[r2SCAN] Y2Co2SnGeC (Cm): occupied C 2p band centre relative to EF = -4.22 eV
[r2SCAN+rVV10] La3Mg2Bi6 (C2/m): occupied Bi 6p band centre relative to EF = -2.45 eV
[r2SCAN+rVV10] US4I (P-1): occupied I 5p band centre relative to EF = -2.18 eV
[r2SCAN] Mn4GeSe8 (R-3m): occupied Se 4p band centre relative to EF = -3.19 eV
[r2SCAN] BaLaNi2P2 (P-3m1): occupied Ni 3d band centre relative to EF = -1.64 eV, P 3p PDOS per atom integrated over occupied states = 4.2, occupied P 3p band centre relative to EF = -3.17 eV
[r2SCAN] Tl3Mn2VSe6 (C2/m): occupied V 3d band centre relative to EF = -1.53 eV, Se 4p PDOS per atom integrated over occupied states = 4.7, occupied Se 4p band centre relative to EF = -2.94 eV
[r2SCAN+rVV10] La6Bi3SbTe2 (C2/m): occupied Te 5s band centre relative to EF = -12.08 eV, Te 5p PDOS per atom integrated over occupied states = 4.4, occupied Te 5p band centre relative to EF = -3.86 eV
[r2SCAN+rVV10] Sn4SbAsTe2 (P2/m): occupied Sb 5p band centre relative to EF = -3.12 eV, As 4s PDOS per atom integrated over occupied states = 1.7, occupied As 4s band centre relative to EF = -10.71 eV, As 4p PDOS per atom integrated over occupied states = 3.6, occupied As 4p band centre relative to EF = -3.02 eV, Te 5s PDOS per atom integrated over occupied states = 1.8
[r2SCAN] Sn4As3P (P4/mmm): occupied As 4p band centre relative to EF = -3.31 eV, P 3p PDOS per atom integrated over occupied states = 3.7, occupied P 3p band centre relative to EF = -3.24 eV
[r2SCAN] AuGe5Se4 (I4/mmm): occupied Se 4p band centre relative to EF = -3.79 eV
[r2SCAN] Li3PaZr2Se6 (C2/m): occupied Se 4p band centre relative to EF = -3.98 eV
[r2SCAN] Cs2Tl3Sb (C2/c): occupied Sb 5s band centre relative to EF = -8.27 eV, Sb 5p PDOS per atom integrated over occupied states = 3.6, occupied Sb 5p band centre relative to EF = -1.60 eV
[r2SCAN+rVV10] Zr2CBi2 (R-3m): occupied Bi 6p band centre relative to EF = -2.75 eV
[r2SCAN] Y4SiCSb (Cmcm): occupied Sb 5s band centre relative to EF = -10.15 eV, Sb 5p PDOS per atom integrated over occupied states = 3.9, occupied Sb 5p band centre relative to EF = -3.38 eV
[r2SCAN+rVV10] Tl3Pb2NpTe6 (C2/m): occupied Te 5p band centre relative to EF = -1.76 eV
[r2SCAN] YScMn2Ge2C (Cm): occupied Ge 4s band centre relative to EF = -9.33 eV, Ge 4p PDOS per atom integrated over occupied states = 3.2, occupied Ge 4p band centre relative to EF = -3.29 eV, C 2p PDOS per atom integrated over occupied states = 3.4, occupied C 2p band centre relative to EF = -3.47 eV